First-principles data

compound & symmetry & system & theory & theoretical bandgap [eV] & lab value \\
\hline
RuMo₂Nb₃ & Cmmm, no. 65 & ε_biax = +1.5% in the (001) plane & r2SCAN-L & 0.0 & - \\
diantimony trisulfide & P2₁/m, no. 11 & - & DD-r2SCANH & 1.6 & Sb2S3 (orthorhombic, Pnma): band gap = 1.7 eV (300 K) \\
Ag2Sb2MnSe6 & C2 & C2 order with 44% unlike pairs & HSE06 & 0.0 & - \\
stannic sulfide & R-3m, no. 166 & - & HSE06 & 2.3 & SnS2 (hexagonal, P-3m1): band gap = 2.3 eV \\
Ge₂H₆Cl₅SeTa & Cmc2₁, no. 36 & - & LDA & 2.4 & - \\
ordered Mg₀.₅Zn₀.₅S & P-4m2, no. 115 & - & vdW-DF3-opt2 & 2.5 & - \\
delafossite LaCuO2 & R-3m & -0.8% biaxial strain in the (10-10) plane & GGA-PBEsol & 2.3 & - \\
BiLuC₃N₆ & R3, no. 146 & ε_biax = -1% in the (0001) plane & HSE06 & 3.9 & - \\
CuZr₂AsP & P3m1, no. 156 & pressurized to 2.5 GPa & GGA-PBEsol & 0.0 & - \\
Rb₃PoF & Pm-3m, no. 221 & - & HSE06 & 2.4 & - \\
HfCrIr6 & P4/mmm & on the lattice of HfCrPt6 & WC & 0.0 & - \\
Ta₃Ca₂O₈ & C2/m, no. 12 & - & GGA-PBEsol & 0.0 & - \\